DFT results

triclinic AgBe3BSe5 (space group P1, #1) by HSEsol → formation energy -0.6 eV/atom
InSCl (space group R3m) by r2SCAN+rVV10 → magnetic moment 0.0 μB/atom